formula, space group, theory, remark, result
tetragonal Hf2RePt, P4/mmm, PBEsol, "doubtful: differences from other cells or methods may come from unequal k-meshes, smearings or other settings", single-crystal elastic constant C44 83.85 GPa
cubic AlY, Pm-3m, PBEsol, -, single-crystal elastic constant C44 70.79 GPa; Voigt-Reuss-Hill Poisson ratio ν_VRH 0.265
cubic CrIr7, Fm-3m, HSE06, -, single-crystal elastic constant C44 298.4 GPa; highest spin moment of any atom 3.060 Bohr magnetons; Voigt-Reuss-Hill Poisson ratio ν_VRH 0.215; aggregate compressional wave velocity V_P 5.732 km/s; v_t (polycrystal) 3.453 km/s; θ_D from the mean sound velocity 472.8 K
tetragonal TiMnFe2Ir2Al2, P-4m2, SevenNet-l3i5 (machine-learned potential), -, single-crystal elastic constant C44 107.0 GPa; Voigt-Reuss-Hill Poisson ratio ν_VRH 0.360; aggregate compressional wave velocity V_P 5.738 km/s; v_t (polycrystal) 2.686 km/s; θ_D from the mean sound velocity 382.7 K
rhombohedral TlCrF6, R-3, r2SCAN, -, single-crystal elastic constant C44 43.78 GPa; highest spin moment of any atom 2.534 Bohr magnetons; Voigt-Reuss-Hill Poisson ratio ν_VRH 0.208; aggregate compressional wave velocity V_P 3.379 km/s; v_t (polycrystal) 2.051 km/s; θ_D from the mean sound velocity 284.4 K
tetragonal Ta4NbW5, P4/mmm, PET-OMat-S (machine-learned potential), -, single-crystal elastic constant C44 56.35 GPa; Voigt-Reuss-Hill Poisson ratio ν_VRH 0.375; aggregate compressional wave velocity V_P 4.351 km/s; v_t (polycrystal) 1.944 km/s; θ_D from the mean sound velocity 253.4 K
tetragonal Hf4RuAg3, P4/mmm, PET-OMat-S (machine-learned potential), -, single-crystal elastic constant C44 52.09 GPa; Voigt-Reuss-Hill Poisson ratio ν_VRH 0.369; aggregate compressional wave velocity V_P 3.739 km/s; v_t (polycrystal) 1.703 km/s; θ_D from the mean sound velocity 213.6 K
rhombohedral Pt3Cu4, R3m, PET-OMat-S (machine-learned potential), -, single-crystal elastic constant C44 48.89 GPa; Voigt-Reuss-Hill Poisson ratio ν_VRH 0.332; aggregate compressional wave velocity V_P 4.344 km/s; v_t (polycrystal) 2.180 km/s; θ_D from the mean sound velocity 304.3 K
trigonal CdHgSSe, P3m1, PET-OMat-S (machine-learned potential), -, single-crystal elastic constant C44 13.14 GPa; Voigt-Reuss-Hill Poisson ratio ν_VRH 0.356; aggregate compressional wave velocity V_P 3.285 km/s; v_t (polycrystal) 1.554 km/s; θ_D from the mean sound velocity 170.6 K
tetragonal NiCo6In, P4/mmm, MACE-MPA-0 (machine-learned potential), -, single-crystal elastic constant C44 104.6 GPa; Voigt-Reuss-Hill Poisson ratio ν_VRH 0.312; aggregate compressional wave velocity V_P 5.440 km/s; v_t (polycrystal) 2.843 km/s; θ_D from the mean sound velocity 412.5 K
tetragonal PdCo2Ge2, P4/mbm, MACE-MPA-0 (machine-learned potential), -, single-crystal elastic constant C44 40.59 GPa; Voigt-Reuss-Hill Poisson ratio ν_VRH 0.353; aggregate compressional wave velocity V_P 4.818 km/s; v_t (polycrystal) 2.295 km/s; θ_D from the mean sound velocity 328.6 K
Mg2ZrSiO6, R3, MACE-MPA-0 (machine-learned potential), -, single-crystal elastic constant C44 99.08 GPa; Voigt-Reuss-Hill Poisson ratio ν_VRH 0.270; aggregate compressional wave velocity V_P 8.580 km/s; v_t (polycrystal) 4.813 km/s; θ_D from the mean sound velocity 731.6 K
trigonal CdZn2O3, P3m1, MACE-MPA-0 (machine-learned potential), -, single-crystal elastic constant C44 17.52 GPa; Voigt-Reuss-Hill Poisson ratio ν_VRH 0.385; aggregate compressional wave velocity V_P 5.021 km/s; v_t (polycrystal) 2.169 km/s; θ_D from the mean sound velocity 303.9 K
tetragonal Zn6LaSc, P4/mmm, PET-OMAD-S (machine-learned potential), -, single-crystal elastic constant C44 17.95 GPa; Voigt-Reuss-Hill Poisson ratio ν_VRH 0.380; aggregate compressional wave velocity V_P 3.754 km/s; v_t (polycrystal) 1.651 km/s; θ_D from the mean sound velocity 213.5 K
tetragonal HgTiPt6, P4/mmm, PET-OMat-S (machine-learned potential), -, single-crystal elastic constant C44 70.01 GPa; Voigt-Reuss-Hill Poisson ratio ν_VRH 0.359; aggregate compressional wave velocity V_P 3.907 km/s; v_t (polycrystal) 1.835 km/s; θ_D from the mean sound velocity 243.7 K
W7Ni, I4/mmm, MACE-MPA-0 (machine-learned potential), -, single-crystal elastic constant C44 104.1 GPa; Voigt-Reuss-Hill Poisson ratio ν_VRH 0.356; aggregate compressional wave velocity V_P 4.821 km/s; v_t (polycrystal) 2.276 km/s; θ_D from the mean sound velocity 305.8 K
tetragonal MgTaRh2, P4/mmm, PBEsol+SOC, doubtful: it relaxed to a cell whose proportions differ from the given one's by over 8%, single-crystal elastic constant C44 71.29 GPa
tetragonal TaVPt2, P4/mmm, PET-OMat-S (machine-learned potential), -, single-crystal elastic constant C44 145.4 GPa; Voigt-Reuss-Hill Poisson ratio ν_VRH 0.271; aggregate compressional wave velocity V_P 4.835 km/s; v_t (polycrystal) 2.709 km/s; θ_D from the mean sound velocity 361.1 K
Ba2CaNAs, P4/mmm, PET-OMat-S (machine-learned potential), -, single-crystal elastic constant C44 32.75 GPa; Voigt-Reuss-Hill Poisson ratio ν_VRH 0.204; aggregate compressional wave velocity V_P 4.370 km/s; v_t (polycrystal) 2.665 km/s; θ_D from the mean sound velocity 284.0 K
tetragonal Pb3Fe2O4Cl2, I4/mmm, PET-OMat-S (machine-learned potential), -, single-crystal elastic constant C44 19.64 GPa; Voigt-Reuss-Hill Poisson ratio ν_VRH 0.269; aggregate compressional wave velocity V_P 3.449 km/s; v_t (polycrystal) 1.938 km/s; θ_D from the mean sound velocity 245.3 K
rhombohedral MgSc2SnO6, R3, rigid-ion Morse (force field), -, single-crystal elastic constant C44 88.85 GPa; Voigt-Reuss-Hill Poisson ratio ν_VRH 0.289; aggregate compressional wave velocity V_P 7.919 km/s; v_t (polycrystal) 4.310 km/s; θ_D from the mean sound velocity 632.5 K
tetragonal CoFe2Ni9, P4/mmm, MACE-MPA-0 (machine-learned potential), -, single-crystal elastic constant C44 136.1 GPa; Voigt-Reuss-Hill Poisson ratio ν_VRH 0.290; aggregate compressional wave velocity V_P 6.364 km/s; v_t (polycrystal) 3.463 km/s; θ_D from the mean sound velocity 515.6 K
cubic AgPdSn, F-43m, r2SCAN, -, single-crystal elastic constant C44 7.01 GPa; Voigt-Reuss-Hill Poisson ratio ν_VRH 0.464; aggregate compressional wave velocity V_P 3.508 km/s; v_t (polycrystal) 0.915 km/s; θ_D from the mean sound velocity 113.3 K
palmierite-type K2PbMo2O8, -, MACE-MPA-0 (machine-learned potential), -, single-crystal elastic constant C44 2.15 GPa; Voigt-Reuss-Hill Poisson ratio ν_VRH 0.385